DFT results

1. cadmium pyrovanadate (space group Fd$\bar{3}$m, no. 227), on the lattice of Cd2Ta2O7: DFT (PBEsol) (remark: doubtful) direction-averaged hole mass m$_{h}$ (harmonic mean) 0.931 m_e
2. K5AgSe3 (space group P-62m): DFT (PBE) (remark: doubtful) direction-averaged hole mass m$_{h}$ (harmonic mean) 4.445 m_e
3. PbZrO$_{2}$Se (space group P4/mmm, no. 123): DFT (PBEsol) direction-averaged hole mass m$_{h}$ (harmonic mean) 0.177 m_e
4. Cd$_{2}$TiSnO$_{6}$ (space group R3, no. 146), +1% biaxial strain in the (0001) plane: DFT (PBEsol) (remark: doubtful) direction-averaged hole mass m$_{h}$ (harmonic mean) 1.339 m_e